Mn₂FeSi [#139] | vdW-DF (remark: doubtful) | electronic DOS in a window of about ±0.2 eV centered on the Fermi energy 0.793 states/eV per atom | spin polarization around the Fermi energy 90.77 % | maximum atom-resolved spin moment 2.284 μ_B
Au₃Cu₂ [#164] | HSE06 | electronic DOS in a window of about ±0.2 eV centered on the Fermi energy 0.232 states/eV per atom
WRu₂Pt [#38] | BEEF-vdW | electronic DOS in a window of about ±0.2 eV centered on the Fermi energy 0.831 states/eV per atom
GeSe2 [P-3m1] | LDA | electronic DOS in a window of about ±0.2 eV centered on the Fermi energy 0.343 states/eV per atom | mean carrier speed at the Fermi energy 3.017 10⁵ m/s
Ba₃Ga₄Si₂ [#12] | v2-sregTM | electronic DOS in a window of about ±0.2 eV centered on the Fermi energy 0.465 states/eV per atom
ZrPt₇ [#225] | LDA (VWN) | electronic DOS in a window of about ±0.2 eV centered on the Fermi energy 1.032 states/eV per atom
Ta₄AuC₂P [#187] | MS-PBEl | electronic DOS in a window of about ±0.2 eV centered on the Fermi energy 0.378 states/eV per atom
Nb2GaC MAX phase [P63/mmc], +0.8% uniaxial strain along [11-20] | rev-vdW-DF2 | electronic DOS in a window of about ±0.2 eV centered on the Fermi energy 0.443 states/eV per atom
MnIrCuZn [#216] | PBEsol (remark: not the ground state) | electronic DOS in a window of about ±0.2 eV centered on the Fermi energy 0.543 states/eV per atom | mean carrier speed at the Fermi energy 4.528 10⁵ m/s | spin polarization around the Fermi energy -4.63 % | maximum atom-resolved spin moment 3.350 μ_B
rock-salt ZrN [#225], strained +1.5% in shear between [001] and [110] | HSE06 | electronic DOS in a window of about ±0.2 eV centered on the Fermi energy 0.276 states/eV per atom | mean carrier speed at the Fermi energy 12.10 10⁵ m/s
FeCo2B4 [Immm] | r2SCAN | electronic DOS in a window of about ±0.2 eV centered on the Fermi energy 0.296 states/eV per atom | spin polarization around the Fermi energy 32.00 % | Hill shear modulus 152.5 GPa | Hill-averaged Young's modulus 386.8 GPa | maximum atom-resolved spin moment 2.118 μ_B | Poisson's ratio (Voigt–Reuss–Hill average) 0.269
MnPtNi₂ [#123], P = 2.5 GPa | BEEF-vdW | electronic DOS in a window of about ±0.2 eV centered on the Fermi energy 0.811 states/eV per atom | mean carrier speed at the Fermi energy 3.329 10⁵ m/s | spin polarization around the Fermi energy -6.30 % | maximum atom-resolved spin moment 3.503 μ_B
Ca₂Pd₂Zn [#71] | BLYP | electronic DOS in a window of about ±0.2 eV centered on the Fermi energy 0.413 states/eV per atom
FeNi₆Ge [#123], under uniaxial strain of -0.8% in the [001] direction | SCAN | electronic DOS in a window of about ±0.2 eV centered on the Fermi energy 0.558 states/eV per atom | spin polarization around the Fermi energy -51.90 % | maximum atom-resolved spin moment 3.204 μ_B
In₃Al₂N₄Sb [#160], P = 1.5 GPa | HLE17 | electronic DOS in a window of about ±0.2 eV centered on the Fermi energy 0.089 states/eV per atom
Ag7Al [Fmmm], +3% shear strain between [010] and [100] | PBEsol | electronic DOS in a window of about ±0.2 eV centered on the Fermi energy 0.284 states/eV per atom | E_strain 2.397 meV per atom | stress in shear 1.618 GPa
Mn₂FeCo [#38], biaxial ε∥ = +1%, (001) plane | PBEsol | electronic DOS in a window of about ±0.2 eV centered on the Fermi energy 1.324 states/eV per atom | E_strain 3.602 meV per atom | mean in-plane stress (negative in compression) 5.664 GPa
Hf4Al3 [P6/mmm], +4.5% biaxial strain in the (0001) plane | PBEsol | electronic DOS in a window of about ±0.2 eV centered on the Fermi energy 0.448 states/eV per atom | E_strain 59.46 meV per atom | mean in-plane stress (negative in compression) 10.59 GPa
Y₅ScAl₂O₂ [#38] | PBEsol | electronic DOS in a window of about ±0.2 eV centered on the Fermi energy 0.744 states/eV per atom
CSi4 [Imm2] | HSE06 | electronic DOS in a window of about ±0.2 eV centered on the Fermi energy 0.037 states/eV per atom
Sc2SnO [P63/mmc] | r2SCAN | electronic DOS in a window of about ±0.2 eV centered on the Fermi energy 0.451 states/eV per atom
Cr₂B₃ [#63], strained +1.2% in shear between [100] and [001] | OFR2 | electronic DOS in a window of about ±0.2 eV centered on the Fermi energy 0.625 states/eV per atom
Pd₂Au₂In₃Sn [#25] | AM05 | electronic DOS in a window of about ±0.2 eV centered on the Fermi energy 0.324 states/eV per atom
Au₂AgSb [#123] | SCAN | electronic DOS in a window of about ±0.2 eV centered on the Fermi energy 0.386 states/eV per atom